Calculated properties

C4 N6 Nb2 Sn1 Zr7 (P1), near configuration | PBEsol (remark: doubtful: the reference from which the result counts may be unsound) | E_int of the pair (< 0 for attraction): -0.087 eV
Co7 Fe1 Ti8 (Fd-3m), distant dopant pair | EAM (force field) | E_int of the pair (< 0 for attraction): 0.001 eV
In4 Pd11 Si1 (Immm), middle one of the dopant pairs | HSE12s (remark: doubtful: it includes the strain energy of another functional's geometry) | E_int of the pair (< 0 for attraction): -0.539 eV
K8BC7 (P2), far pair | HSE12 (remark: doubtful: it includes the strain energy of another functional's geometry) | E_int of the pair (< 0 for attraction): 0.009 eV
Al2 Ga6 P2 Sb5 Si1 (Amm2), distant dopant pair | WC (remark: doubtful: it includes the strain energy of another functional's geometry) | E_int of the pair (< 0 for attraction): 0.069 eV
In7 Pd1 Sb8 (Cm), near configuration | LDA (remark: doubtful: it includes the strain energy of another functional's geometry) | E_int of the pair (< 0 for attraction): 0.025 eV
Ca3 O16 S2 Te3 Zr3 (P1), distant dopant pair | PBEsol | E_int of the pair (< 0 for attraction): -0.088 eV
C8 Nb10 Sc1 Ta5 (P3m1), middle one of the dopant pairs | HISS (remark: doubtful: it includes the strain energy of another functional's geometry) | E_int of the pair (< 0 for attraction): 0.055 eV
As1 Mo1 Nb5 P7 Ta2 (Cm), near configuration | HSE06 (remark: doubtful: it includes the strain energy of another functional's geometry) | E_int of the pair (< 0 for attraction): -0.015 eV
As1 Be13 Te12 (P-1), middle one of the dopant pairs | rVV10 (remark: doubtful) | E_int of the pair (< 0 for attraction): 0.021 eV
Pd3Nb6S16Br2 (Cm), close pair | r2SCAN (remark: doubtful: it includes the strain energy of another functional's geometry) | E_int of the pair (< 0 for attraction): -0.215 eV
C5 Pt1 Ti7 (Cm), near configuration | HSE03 (remark: doubtful: it includes the strain energy of another functional's geometry) | E_int of the pair (< 0 for attraction): 0.812 eV